Simulation summary

* bixbyite indium sesquioxide [Ia3̄, No. 206], nitrogen dopant on an oxygen site (NO), charge state -1, free-carrier scattering neglected: HSE06 (partly with r2SCAN force constants) + T-matrix and Boltzmann transport (remark: the same calculation in r2SCAN missed its lab check on dopants that give free carriers; the defect's scattering is probably a little low) lattice heat conductivity for 1 × 10¹⁷ defects per cubic centimetre at 300 K 12.8 W m⁻¹ K⁻¹, phononic thermal conductivity at 300 K with 1 × 10¹⁸ defects per cubic centimeter 12.8 W m⁻¹ K⁻¹, phononic thermal conductivity at 300 K with 1 × 10¹⁹ defects per cubic centimetre 12.7 W m⁻¹ K⁻¹, kph (300 K, defect conc. 1e20 cm⁻³) 12.5 W m⁻¹ K⁻¹, phonon thermal conductivity at 300 K and a defect density of 1 × 10²¹ cm⁻³ 11.2 W m⁻¹ K⁻¹
* indium(III) phosphide (InP), arsenic dopant on an indium site (AsIn), q = +1, S = 1/2, no scattering by free electrons or holes: r2SCAN + T-matrix and Boltzmann transport (remark: this method missed its lab check on dopants that give free carriers; the defect's scattering is probably a little low; leaves out scattering by the defect's spin or reorientation) lattice heat conductivity for 1 × 10¹⁷ defects per cubic centimetre at 300 K 63.5 W m⁻¹ K⁻¹, phononic thermal conductivity at 300 K with 1 × 10¹⁸ defects per cubic centimeter 58.4 W m⁻¹ K⁻¹, phononic thermal conductivity at 300 K with 1 × 10¹⁹ defects per cubic centimetre 40.4 W m⁻¹ K⁻¹, kph (300 K, defect conc. 1e20 cm⁻³) 19.2 W m⁻¹ K⁻¹, phonon thermal conductivity at 300 K and a defect density of 1 × 10²¹ cm⁻³ 7.34 W m⁻¹ K⁻¹
* rhombohedral IGZO (ZnInGaO₄) [R3m, No. 160], strontium dopant on a gallium site (SrGa), ordered cell, q = -1, no phonon-electron scattering, n_def = 1e20 cm⁻³, isotropic average: HSE06 (partly with r2SCAN force constants) + T-matrix and Boltzmann transport (remark: the same calculation in r2SCAN missed its lab check on dopants that give free carriers; the defect's scattering is probably a little low; the real, disordered material conducts heat much less well) κL (300 K, boundary MFP 20 nm) 4.83 W m⁻¹ K⁻¹, κL (300 K, boundary MFP 100 nm) 7.92 W m⁻¹ K⁻¹, κL (300 K, boundary MFP 1000 nm) 13.0 W m⁻¹ K⁻¹
* gallium(III) arsenide (GaAs), hafnium dopant on a gallium site (HfGa), charge state q = 0, spin S = 1/2, defect density 1×10²⁰ cm⁻³: r2SCAN + T-matrix and Boltzmann transport (remark: this method missed its lab check; leaves out scattering by the defect's spin or reorientation; the force constants are rough; sensitive to a small gap between the defect's levels) κL (300 K, boundary MFP 20 nm) 5.41 W m⁻¹ K⁻¹, κL (300 K, boundary MFP 100 nm) 9.89 W m⁻¹ K⁻¹, κL (300 K, boundary MFP 1000 nm) 15.4 W m⁻¹ K⁻¹
* zinc(II) oxide (ZnO), molybdenum dopant on a zinc site (MoZn), defects with charge +2 and 2 unpaired electrons, no phonon scattering by free carriers, mean over crystal directions: r2SCAN + T-matrix and Boltzmann transport (remark: this method missed its lab check on dopants that give free carriers; the defect's scattering is probably a little low; leaves out scattering by the defect's spin or reorientation; rough, as an atom is too loosely held to be harmonic; its structure depends on the supercell's size) lattice heat conductivity for 1 × 10¹⁷ defects per cubic centimetre at 300 K 47.9 W m⁻¹ K⁻¹, phononic thermal conductivity at 300 K with 1 × 10¹⁸ defects per cubic centimeter 47.0 W m⁻¹ K⁻¹, phononic thermal conductivity at 300 K with 1 × 10¹⁹ defects per cubic centimetre 42.1 W m⁻¹ K⁻¹, kph (300 K, defect conc. 1e20 cm⁻³) 26.6 W m⁻¹ K⁻¹, phonon thermal conductivity at 300 K and a defect density of 1 × 10²¹ cm⁻³ 9.48 W m⁻¹ K⁻¹
* monoclinic HfO2 [P21/c], Co on Hf's site, charge -2, 3 unpaired electrons, no free-carrier scattering, averaged over directions: r2SCAN + T-matrix and Boltzmann transport (remark: this method missed its lab check on dopants that give free carriers; the defect's scattering is probably a little low; leaves out scattering by the defect's spin or reorientation; the host's anharmonic force constants fit less well than usual) lattice heat conductivity for 1 × 10¹⁷ defects per cubic centimetre at 300 K 13.0 W m⁻¹ K⁻¹, phononic thermal conductivity at 300 K with 1 × 10¹⁸ defects per cubic centimeter 13.0 W m⁻¹ K⁻¹, phononic thermal conductivity at 300 K with 1 × 10¹⁹ defects per cubic centimetre 12.8 W m⁻¹ K⁻¹, kph (300 K, defect conc. 1e20 cm⁻³) 11.2 W m⁻¹ K⁻¹, phonon thermal conductivity at 300 K and a defect density of 1 × 10²¹ cm⁻³ 6.43 W m⁻¹ K⁻¹
* beta-Ga2O3 [C2/m], Cr on Ga's site, octahedral Ga site, charge +1, 2 unpaired electrons, no free-carrier scattering, averaged over directions: r2SCAN + T-matrix and Boltzmann transport (remark: this method missed its lab check on dopants that give free carriers; the defect's scattering is probably a little low; leaves out scattering by the defect's spin or reorientation; the change in the bonds probably reaches beyond the atoms calculated) lattice heat conductivity for 1 × 10¹⁷ defects per cubic centimetre at 300 K 18.7 W m⁻¹ K⁻¹, phononic thermal conductivity at 300 K with 1 × 10¹⁸ defects per cubic centimeter 18.7 W m⁻¹ K⁻¹, phononic thermal conductivity at 300 K with 1 × 10¹⁹ defects per cubic centimetre 18.5 W m⁻¹ K⁻¹, kph (300 K, defect conc. 1e20 cm⁻³) 16.8 W m⁻¹ K⁻¹, phonon thermal conductivity at 300 K and a defect density of 1 × 10²¹ cm⁻³ 11.0 W m⁻¹ K⁻¹
* zinc telluride (ZnTe), germanium dopant on a zinc site (GeZn), electrically neutral, 1x10^20 defects/cc: r2SCAN + T-matrix and Boltzmann transport (remark: this method missed its lab check) κL (300 K, boundary MFP 20 nm) 2.33 W m⁻¹ K⁻¹, κL (300 K, boundary MFP 100 nm) 4.06 W m⁻¹ K⁻¹, κL (300 K, boundary MFP 1000 nm) 5.93 W m⁻¹ K⁻¹
* c-boron nitride, aluminum interstitial (Alᵢ), N_defect = 1e20 cm^-3, charge state +1, free-carrier scattering omitted: HSE06 (partly with r2SCAN force constants) + T-matrix and Boltzmann transport (remark: the same calculation in r2SCAN missed its lab check on dopants that give free carriers; the defect's scattering is probably a little low; from a small supercell, whose images affect the defect strongly) κL (300 K, massless defect, IFC perturbation only) 260 W m⁻¹ K⁻¹
* wurtzite GaN [P63mc], B on N's site, charge -1, 1 unpaired electron, no free-carrier scattering, 1e20 defects/cm³, averaged over directions: PBEsol (partly with r2SCAN force constants) + T-matrix and Boltzmann transport (remark: the same calculation in r2SCAN missed its lab check on dopants that give free carriers; leaves out scattering by the defect's spin or reorientation; the change in the bonds probably reaches beyond the atoms calculated; from a small supercell, whose images affect the defect strongly) phonon thermal conductivity at 300 K with the defect's mass mismatch but unchanged force constants 224 W m⁻¹ K⁻¹
* aluminium nitride (AlN), ruthenium interstitial (Ruᵢ), N_defect = 1e20 cm^-3, charge state +2, free-carrier scattering omitted: r2SCAN + T-matrix and Boltzmann transport (remark: this method missed its lab check on dopants that give free carriers; the defect's scattering is probably a little low) in-plane (⊥ c) lattice thermal conductivity at 300 K 119 W m⁻¹ K⁻¹, phonon thermal conductivity parallel to the c-axis at T = 300 K 113 W m⁻¹ K⁻¹
* zinc-blende ZnSe [F-43m], As on Zn's site, charge +1, no free-carrier scattering, 1e20 defects/cm³: PBEsol (partly with r2SCAN force constants) + T-matrix and Boltzmann transport (remark: the same calculation in r2SCAN missed its lab check on dopants that give free carriers; from a small supercell, whose images affect the defect strongly) phonon thermal conductivity at 300 K with the defect's mass mismatch but unchanged force constants 18.1 W m⁻¹ K⁻¹